DFT results

r2SCAN gives monoclinic NaAlTe2 (space group C2/c) a volume of 33 Å³/atom. PBEsol predicts that monoclinic ScHfB4 (space group C2/m) has a volume of 10 Å³/atom. r2SCAN predicts that Ta2Mo3N2 (space group I4/mmm) has a volume of 13 Å³/atom. r2SCAN gives Al5(SH)S7 (space group P1) a volume of 22 Å³/atom.